Calculated properties

| crystal | space group | case | method | remark | magnetization M [Bohr magnetons per atom] | measured |
|---|---|---|---|---|---|---|
| VWSe2Te2 | P3m1 | on the lattice of NbWSe2Te2 | optB86b-vdW | - | 0.14 | - |
| B2 CoFe | Pm3̄m | - | LDA | - | 2.16 | saturation moment per atom = 2.35 μB (CuZn type, 0 K, ordered state) |
| rhombohedral BiFeO3 | R3c | -3% biaxial strain in the (10-10) plane | GGA-PBE | not the ground state | 0.72 | BiFeO3 (perovskite): saturation moment per atom = 0.01 μB (in a saturating field, 5 K, weak ferromagnetism of canted antiferromagnet, epitaxial film, SQUID magnetometry) |
| MnFeP₂ | Pmn2₁ | - | GGA-PBE | - | 0.23 | - |
| Co₃NiCu₂ | Cm | - | GGA-PBE | - | 0.92 | - |
| Li₈VO₆ | R3̄ | - | PW91 | - | 0.07 | - |
| FePdNi6 | P4/mmm | - | GGA-PBEsol | - | 0.83 | - |
| SrFe₂F₇ | C2 | - | PBE+U | - | 0.00 | - |
| MnFe₂Co₂ | Fmmm | +0.75% biaxial strain in the (001) plane | GGA-PBE | - | 2.08 | - |
| CsCrP₂Se₇ | C2 | at 2 GPa | GGA-PBE | - | 0.27 | - |
| VMoCrNi₉ | R3m | - | GGA-PBE | - | 0.00 | - |
| MgCoO₂ | R3̄m | at 8 GPa | HSE | - | 0.75 | - |
| HfVN2F2 | Pm | +0.75% shear strain between [100] and [010] | GGA-PBEsol | - | 0.17 | - |
| CsCoSiO4 | Pna21 | - | r²SCAN | - | 0.00 | - |
| Mn₂NiO₃ | P3̄m1 | - | LDA | - | 0.00 | - |
| L12 Ni3Fe | Pm-3m | +2.4% biaxial strain in the (001) plane, other dimensions held | GGA-PBE | - | 1.20 | unstrained Ni3Fe (Cu3Au type, Pm-3m): saturation moment per atom = 1.2 μB (ordered, approximate) |